First-principles data

Formula; System; Method; Remark; Result
amorphous Ga-Zn-O with Ga:Zn = 2:1; O atom (bonded to 3 Ga at 1.87 to 2.09 Å), defect-free, quenched sample 6; HSE06 on r2SCAN geometries; "such values missed their lab check; a learned potential made the glass"; ¹⁷O QCC (C_Q) 5.25 MHz
amorphous In-Ga-Zn-O (In:Ga:Zn = 1:3:6); "O atom (bonded to 2 Ga and 1 Zn; to 2 Ga and 2 Zn without the defect; 2.92 Å from the defect) at an O vacancy with one H 3.7 Å away (charge -1; as H on metal; the missing O was bonded to 1 Ga and 3 Zn; the metals nearest to the vacant site are Ga at 1.3 Å, Ga at 1.7 Å, Zn at 2.3 Å, Zn at 3.3 Å and Zn at 3.4 Å)"; HSE06 on r2SCAN geometries; "such values missed their lab check; a learned potential made the glass; metals trap two of the electrons, and in HSE06 such forms are almost never as stable as charge +1"; ¹⁷O QCC (C_Q) 5.19 MHz
amorphous In-Ga-Zn-O (In:Ga:Zn = 4:1:1); "O atom (of a hydroxyl; neighbours Zn at 2.10 Å (which has 4 O), In at 2.25 Å (5 O), In at 2.28 Å (6 O); H at 0.973 Å; 0.97 Å from the defect) at interstitial H (charge -1; as a hydroxyl; nearest metals Zn at 2.3 Å, In at 2.6 Å, In at 2.6 Å, Zn at 2.9 Å and In at 3.0 Å)"; r²SCAN; "such values missed their lab check; a learned potential made the glass; it may ionize in a larger cell; metals trap two of the electrons, and in HSE06 such forms are almost never as stable as charge +1"; "¹⁷O QCC (C_Q) -6.28 MHz; asymmetry parameter of the nuclear quadrupole interaction 0.38"
amorphous In-Ga-Zn oxide (In:Ga:Zn = 2:3:1); "O atom (bonded to 1 In, 2 Ga and 1 Zn; to 1 In, 1 Ga and 1 Zn without the defect; 3.75 Å from the defect) at interstitial H (charge -1; as a hydroxyl; nearest metals Ga at 2.6 Å, Ga at 2.6 Å, Ga at 2.8 Å, Ga at 3.4 Å and Zn at 3.4 Å)"; HSE06 on r2SCAN geometries; "such values missed their lab check; a learned potential made the glass; it may ionize in a larger cell; metals trap two of the electrons, and in HSE06 such forms are almost never as stable as charge +1; the sign means little, as η is near 1"; ¹⁷O QCC (C_Q) -3.14 MHz
amorphous In-Ga-Zn-O (In:Ga:Zn = 1:2:1); "O atom (bonded to 2 Ga and 1 Zn; 3.70 Å from the defect) at interstitial H (charge +1; as a hydroxyl; nearest metals Ga at 2.4 Å, Ga at 2.4 Å, Zn at 2.6 Å, Zn at 2.7 Å and In at 2.8 Å)"; r²SCAN; "such values missed their lab check; a learned potential made the glass"; "¹⁷O QCC (C_Q) 5.61 MHz; asymmetry parameter of the nuclear quadrupole interaction 0.55"
amorphous In-Ga-O with In:Ga = 2:1; "O atom (neighbours Ga at 1.98 Å (which has 4 O), Ga at 2.16 Å (6 O), In at 2.19 Å (6 O), In at 2.24 Å (5 O); 2.29 Å from the defect) at an O vacancy holding one H (charge +1; as H on metal; the missing O was bonded to 1 In and 2 Ga; nearest metals Ga at 1.8 Å, Ga at 2.0 Å, In at 2.6 Å, In at 3.3 Å and In at 3.3 Å)"; LAK on r2SCAN geometries; "such values missed their lab check; a learned potential made the glass"; "¹⁷O QCC (C_Q) 1.42 MHz; asymmetry parameter of the nuclear quadrupole interaction 0.67"
amorphous In-Zn-O with In:Zn = 1:1; "O atom (bonded to 1 In and 3 Zn; 2.77 Å from the defect) at interstitial H (charge -1; as H on metal; nearest metals In at 1.8 Å, In at 1.9 Å, Zn at 2.9 Å, Zn at 3.0 Å and Zn at 3.2 Å)"; LAK on r2SCAN geometries; "such values missed their lab check; a learned potential made the glass; usually not the lowest form at this charge"; ¹⁷O QCC (C_Q) 2.21 MHz
amorphous In-Ga-O with In:Ga = 1:2; "O atom (bonded to 1 In and 2 Ga; 2.95 Å from the defect) (the higher in coupling of 2 such) at an O vacancy holding one H (charge +1; as H on metal; the missing O was bonded to 2 In and 1 Ga; nearest metals Ga at 1.9 Å, In at 2.7 Å, Ga at 3.0 Å, Ga at 3.2 Å and In at 3.2 Å)"; r²SCAN; "such values missed their lab check; a learned potential made the glass"; "¹⁷O QCC (C_Q) 5.69 MHz; asymmetry parameter of the nuclear quadrupole interaction 0.15"
amorphous In-Ga-O with In:Ga = 1:5; O atom (bonded to 3 Ga at 1.87 to 1.98 Å), defect-free, quenched sample 5; HSE06 on r2SCAN geometries; "such values missed their lab check; a learned potential made the glass"; ¹⁷O QCC (C_Q) 6.83 MHz
amorphous In-Ga-Zn-O (In:Ga:Zn = 3:1:2); "O atom (bonded to 3 In and 1 Zn; 2.76 Å from the defect) at an O vacancy holding one H (charge -1; as H on metal; the missing O was bonded to 1 In, 1 Ga and 2 Zn; nearest metals Ga at 2.0 Å, Zn at 2.1 Å, Zn at 2.1 Å, In at 2.5 Å and Ga at 3.3 Å)"; HSE06 on r2SCAN geometries; "such values missed their lab check; a learned potential made the glass; it may ionize in a larger cell; metals trap two of the electrons, and in HSE06 such forms are almost never as stable as charge +1"; ¹⁷O QCC (C_Q) -2.53 MHz
amorphous Ga-Zn-O with Ga:Zn = 1:5; "O atom (bonded to 4 Zn; 2.86 Å from the defect) at interstitial H (charge +1; as a hydroxyl; nearest metals Zn at 2.5 Å, Zn at 2.5 Å, Ga at 2.7 Å, Zn at 2.9 Å and Zn at 3.3 Å)"; HSE06 on r2SCAN geometries; "such values missed their lab check; a learned potential made the glass"; ¹⁷O QCC (C_Q) -1.47 MHz
amorphous In-Zn-O with In:Zn = 5:1; "O atom (bonded to 4 In; 3.98 Å from the defect) at an O vacancy holding one H (charge +1; as H on metal; the missing O was bonded to 3 In; nearest metals In at 2.0 Å, In at 2.0 Å, In at 2.2 Å, Zn at 3.3 Å and In at 3.6 Å)"; r²SCAN; "such values missed their lab check; a learned potential made the glass"; "¹⁷O QCC (C_Q) -3.06 MHz; asymmetry parameter of the nuclear quadrupole interaction 0.62"
amorphous In-Zn-O with In:Zn = 1:3; "O atom (bonded to 4 Zn; 3.31 Å from the defect) at interstitial H (charge +1; as a hydroxyl; nearest metals Zn at 2.3 Å, Zn at 2.5 Å, In at 2.6 Å, In at 2.9 Å and Zn at 2.9 Å)"; r²SCAN; "such values missed their lab check; a learned potential made the glass; includes a lasting rearrangement of the glass"; "¹⁷O QCC (C_Q) -2.92 MHz; asymmetry parameter of the nuclear quadrupole interaction 0.73"
amorphous Ga-Zn-O with Ga:Zn = 5:1; "O atom (bonded to 3 Ga; 2.89 Å from the defect) at an O vacancy (charge +2; the missing O was bonded to 2 Ga and 1 Zn; nearest metals Ga at 2.0 Å, Ga at 2.1 Å, Zn at 2.5 Å, Ga at 3.6 Å and Zn at 3.7 Å)"; LAK on r2SCAN geometries; "such values missed their lab check; a learned potential made the glass"; ¹⁷O QCC (C_Q) 5.33 MHz
amorphous In-Zn-O with In:Zn = 2:1; O atom (bonded to 3 In at 2.04 to 2.12 Å) (the higher in coupling of 2 such), defect-free, quenched sample 3; r²SCAN; "such values missed their lab check; a learned potential made the glass"; "¹⁷O QCC (C_Q) 3.99 MHz; asymmetry parameter of the nuclear quadrupole interaction 0.25"
amorphous In-Ga-O with In:Ga = 1:1; "O atom (bonded to 2 In and 2 Ga; 2.84 Å from the defect) at an O vacancy with one H 3.4 Å away (charge -1; as H on metal; the missing O was bonded to 3 In and 1 Ga; the metals nearest to the vacant site are In at 1.5 Å, In at 2.0 Å, Ga at 2.2 Å, In at 3.3 Å and Ga at 3.6 Å)"; r²SCAN; "such values missed their lab check; a learned potential made the glass; metals trap two of the electrons, and in HSE06 such forms are almost never as stable as charge +1"; "¹⁷O QCC (C_Q) -2.35 MHz; asymmetry parameter of the nuclear quadrupole interaction 0.85"
amorphous Ga-Zn-O with Ga:Zn = 1:2; O atom (bonded to 1 Ga and 3 Zn at 1.84 to 2.13 Å), defect-free, quenched sample 6; HSE06 on r2SCAN geometries; "such values missed their lab check; a learned potential made the glass; the sign means little, as η is near 1"; ¹⁷O QCC (C_Q) 2.29 MHz
amorphous In-Ga-Zn oxide (In:Ga:Zn = 3:1:1); O atom (bonded to 1 In and 3 Zn at 1.93 to 2.15 Å), defect-free, quenched sample 6; HSE06 on r2SCAN geometries; "such values missed their lab check; a learned potential made the glass"; ¹⁷O QCC (C_Q) -1.53 MHz
amorphous In-Ga-Zn oxide (In:Ga:Zn = 1:4:1); "O atom (neighbours Ga at 1.90 Å (which has 4 O), Zn at 1.99 Å (5 O), Ga at 2.00 Å (3 O); 2.53 Å from the defect) at an O vacancy (charge 0; the missing O was bonded to 3 Ga; nearest metals Ga at 2.2 Å, Ga at 2.3 Å, Ga at 2.3 Å, Zn at 2.8 Å and Ga at 3.1 Å)"; HSE06 on r2SCAN geometries; "such values missed their lab check; a learned potential made the glass; includes a lasting rearrangement of the glass"; "¹⁷O QCC (C_Q) -6.12 MHz; asymmetry parameter of the nuclear quadrupole interaction 0.65"
amorphous Ga-Zn oxide (Ga:Zn = 1:1); O atom (bonded to 2 Ga and 1 Zn at 1.83 to 1.99 Å), defect-free, quenched sample 6; HSE06 on r2SCAN geometries; "such values missed their lab check; a learned potential made the glass"; ¹⁷O QCC (C_Q) 6.06 MHz
amorphous In-Ga-Zn-O (In:Ga:Zn = 3:2:1); "O atom (bonded to 2 In and 1 Ga; to 3 In and 1 Ga without the defect; 3.43 Å from the defect) at an O vacancy holding two H (charge +2; as one H on metal and a hydroxyl; the missing O was bonded to 2 In, 1 Ga and 1 Zn; nearest metals Zn at 1.8 Å, Ga at 1.9 Å, In at 2.8 Å, In at 2.8 Å and In at 3.2 Å)"; LAK on r2SCAN geometries; "such values missed their lab check; a learned potential made the glass"; ¹⁷O QCC (C_Q) 2.40 MHz
amorphous In-Zn-O with In:Zn = 1:5; O atom (bonded to 1 In and 3 Zn at 1.98 to 2.13 Å) (the higher in coupling of 2 such), defect-free, quenched sample 6; r²SCAN; "such values missed their lab check; a learned potential made the glass"; "¹⁷O QCC (C_Q) 3.23 MHz; asymmetry parameter of the nuclear quadrupole interaction 0.20"
amorphous In-Ga-Zn oxide (In:Ga:Zn = 1:1:2); "O atom (bonded to 1 In and 3 Zn; 3.50 Å from the defect) at an O vacancy holding two H (charge 0; as two H on metals; the missing O was bonded to 2 In and 2 Zn; nearest metals Zn at 1.8 Å, In at 2.2 Å, In at 2.4 Å, Zn at 2.6 Å and Ga at 3.3 Å)"; r²SCAN; "such values missed their lab check; a learned potential made the glass"; "¹⁷O QCC (C_Q) 3.25 MHz; asymmetry parameter of the nuclear quadrupole interaction 0.76"
amorphous In-Zn-O with In:Zn = 1:2; "O atom (bonded to 2 In and 2 Zn; 2.94 Å from the defect) at an O vacancy (charge +2; the missing O was bonded to 2 In and 2 Zn; nearest metals Zn at 2.2 Å, In at 2.5 Å, Zn at 2.6 Å, In at 2.6 Å and Zn at 3.3 Å)"; LAK on r2SCAN geometries; "such values missed their lab check; a learned potential made the glass"; ¹⁷O QCC (C_Q) -2.32 MHz
amorphous InGaZnO4 of low density (5.24 g/cm³); "O atom (bonded to 1 In, 1 Ga and 1 Zn; 3.34 Å from the defect) at interstitial H (charge -1; as a hydroxyl; nearest metals Zn at 2.6 Å, In at 2.7 Å, Ga at 3.4 Å, Ga at 3.5 Å and Zn at 3.6 Å)"; HSE06 on r2SCAN geometries; "such values missed their lab check; a learned potential made the glass; metals trap two of the electrons, and in HSE06 such forms are almost never as stable as charge +1; includes a lasting rearrangement of the glass"; ¹⁷O QCC (C_Q) 3.98 MHz
amorphous In-Ga-Zn oxide (In:Ga:Zn = 10:1:1); "O atom (neighbours Zn at 1.96 Å (which has 5 O), In at 2.11 Å (6 O), In at 2.13 Å (3 O); 3.06 Å from the defect) at an O vacancy with one H 3.6 Å away (charge -1; as H on metal; the missing O was bonded to 3 In and 1 Zn; the metals nearest to the vacant site are In at 1.7 Å, In at 2.0 Å, In at 2.3 Å, In at 3.5 Å and In at 3.9 Å)"; HSE06 on r2SCAN geometries; "such values missed their lab check; a learned potential made the glass; it may ionize in a larger cell; metals trap two of the electrons, and in HSE06 such forms are almost never as stable as charge +1"; "¹⁷O QCC (C_Q) 4.76 MHz; asymmetry parameter of the nuclear quadrupole interaction 0.79"
amorphous Ga2O3; "O atom (bonded to 3 Ga; 3.53 Å from the defect) at interstitial H (charge -1; as a hydroxyl; nearest metals Ga at 2.5 Å, Ga at 2.5 Å, Ga at 2.7 Å, Ga at 2.9 Å and Ga at 3.1 Å)"; r²SCAN; "such values missed their lab check; a learned potential made the glass; metals trap two of the electrons"; "¹⁷O QCC (C_Q) 4.25 MHz; asymmetry parameter of the nuclear quadrupole interaction 0.64"